wurtzite AlN (P6₃mc, #186), Al-site Ge next to Al-site Mg, charge +1, spin 1/2, about Cs symmetry, nucleus: Al with 4 N at 1.87 to 1.91 Å, 1.91 Å from the atom with the most spin, mean of 2 alike
functional: r2SCAN on HSE06 geometries
²⁷Al quadrupolar coupling constant: 5.13 MHz
Voronoi spin population of the atom: -0.004 electrons

α-Al₂O₃ (R3̄c, #167), Al-site Pd, charge -1, spin 1, about C3 symmetry, nucleus: Al with 6 O at 1.81 to 1.99 Å, 3.56 Å from the atom with the most spin, mean of 3 alike
functional: HSE06
²⁷Al quadrupolar coupling constant: -4.34 MHz
asymmetry parameter η: 0.57
Voronoi spin population of the atom: 0.002 electrons
atomic p spin population ρ_p (PAW sphere): 0.001 electrons
atomic d spin population ρ_d (PAW sphere): 0.001 electrons